DFT results

When one CO molecule in SiO$_2$ glass (saddle-point configuration at one amorphous cell's Si9O9 ring bottleneck, nearest atom 2.25 Å from the center in the gas-free matrix, minimum penetrant–matrix distance C–O 2.56 Å) is calculated with r2SCAN+rVV10 (remark: a learned potential made the glass), the highest harmonic vibrational wavenumber of the guest in the rigid glass is 2150 cm-1, the 2nd highest harmonic normal-mode frequency of the gas species with the glass network fixed is 300 cm-1, the 3rd highest guest harmonic frequency in the frozen-host approximation is 290 cm-1, the guest harm. vib. freq. (4th highest, glass fixed) is 170 cm-1 and the guest harm. vib. freq. (5th highest, glass fixed) is 130 cm-1.